Computed values

compound; space group; system; functional; remark; result
hexagonal Ag4CuAl5; P-6m2; -2.25% [0001] uniaxial strain; revPBE; doubtful; strain energy per atom 4.429 meV atom⁻¹
rhombohedral PdFe; R-3m; -; r²SCAN; "not the ground state; doubtful: it includes the strain energy of another functional's geometry"; enthalpy of formation 0.1 eV atom⁻¹
hexagonal Ag6MnO4; P6_3mc; -; PBE; -; net spin moment 0.2 μ_B/atom
tetragonal Ge2Si; I-4m2; +2% (110) biaxial strain; GFN1-xTB (tight binding); -; lowest zone-center optical phonon frequency (negative if imaginary) 70.33 cm^-1
InGaSe2; -; 2D sheet, uniaxial strain εxx = +3.2%, x ∥ shortest lattice vector; PBEsol; doubtful; electron affinity (EA) 4.4 eV
tetragonal CdHgO2; P4/mmm; +2.25% [100] uniaxial strain; r²SCAN+SOC; -; density of states N(E) averaged over approximately EF ± 0.2 eV 0.138 states/eV per atom
AgCu3O2; R-3m; -; PBE+U+D3(BJ); without LO-TO splitting; highest optical phonon frequency at Γ 602 cm^-1
rhombohedral HfCr4C5; R-3m; -; r²SCAN; doubtful; density of states N(E) averaged over approximately EF ± 0.2 eV 0.306 states/eV per atom
AgAl; P-6m2; -; r²SCAN; -; lowest zone-center optical phonon frequency (negative if imaginary) 130.5 cm^-1
open-framework silicon (Si24); -; -0.75% (001) biaxial strain; SCC-DFTB (tight binding); -; lowest zone-center optical phonon frequency (negative if imaginary) 61.98 cm^-1
rhombohedral EuSrSeTe; R3m; -1.5% [0001] uniaxial strain; PBE; -; average volume per atom 33 Å3/atom
monoclinic Ga7P4As2Sb; Cm; -; PBE+D3(BJ); -; electron effective mass m* 0.07 m0